First-principles data

formula; case; method; remark; result
gas-phase ligand-exchange intermediate (reactants MoOF₄ + AlH(CH₃)₂, products MoH(O)F₃ + Al(CH₃)₂F); singlet, both breaking and forming bonds present; ωB97M-V//ωB97X-D3(BJ) (ωB97X-V for some structures); not checked against measurements; enthalpy relative to the separated reactants at 298 K -147.4 kJ/mol
an isolated pair of neutral Sc and W atoms; lowest electronic state found, head-on collision, by centre-of-mass energy; scalar-relativistic CCSD(T); "not checked against measurements; lacks spin-orbit coupling, which matters here"; "minimum internuclear distance at a collision energy of 10 eV 1.497 angstrom; minimum internuclear distance at a collision energy of 30 eV 1.305 angstrom; minimum internuclear distance at a collision energy of 100 eV 1.060 angstrom"
(101)-oriented α-cristobalite SiO₂ with surface Si–H species at an areal density of 4.9 nm⁻²; reaction MoOCl4 → MoOCl4* (with its Mo=O added across a bond of the surface's Si, which opens), supercell area 1.63 nm², p_gas = 10 Pa; transition-state theory on rev-vdW-DF2//r2SCAN+rVV10; "this method missed its lab check on sticking probabilities; the product can fall back, so it assumes a further step that takes 1 s; with estimated vibrations"; "log10(net TOF / s⁻¹) at 150 °C, without competing reactions -21.6; log10(net TOF / s⁻¹) at 250 °C, without competing reactions -20.1; log10(net TOF / s⁻¹) at 350 °C, without competing reactions -19.1; log10(net TOF / s⁻¹) at 450 °C, without competing reactions -18.3"
a free-standing (101) film of 2 cation layers cut from rutile (P42/mnm) GeO2; bare; r2SCAN+rVV10; "this method missed its lab check; the film left that phase as it relaxed, and what it became depends on the search"; interlayer relaxation between cation layers 1 and 2 relative to the bulk (numbered from the surface, averaged over both faces) -10.8 %
the aqueous cleavage of the Si-Si bond of Si(OH)3-SiH3 (a cluster model of silicon) by OH⁻ with N(CH3)4⁺; 3 further explicit waters, etchant at 1 mol/L, its parts already together, associative path; ωB97M-V/SMD//B3LYP-D4; this method missed its lab check; "gas-phase electronic term ΔE‡_gas of the Gibbs energy of activation at 25 °C 62.4 kJ/mol; ΔΔG‡_solv (continuum model, 25 °C) -19.9 kJ/mol; zero-point vibrational energy (ZPVE) contribution to the Gibbs energy of activation at 25 °C 0.3 kJ/mol; ΔH_therm contribution to ΔG‡(25 °C) -3.7 kJ/mol; −TΔS‡ at 25 °C 10.9 kJ/mol"
Ga on W's site in free-standing monolayer 2H-WS2; -; HSE06; not checked against measurements; formation energy when neutral (from solid Ga and bcc W) 4.94 eV
transition state in the aqueous cleavage of the Ga-O bond of GaF2(H2O)-OGa(OH)2(H2O) (a cluster model of Ga2O3) by water; "3 further explicit waters, in pure water, hydrolysis; at this point: Ga-O breaks"; B3LYP-D4/C-PCM; -; "internuclear distance of the scissile Ga–O bond to the leaving group 3.004 angstrom; magnitude of the imaginary vibrational frequency 84 cm-1"
gas-phase dissociative electron attachment e⁻ + InCpMe → InMe + Cp⁻; -; ωB97M-V//ωB97X-D3(BJ); not checked against measurements; 0 K thermochemical threshold energy -0.63 eV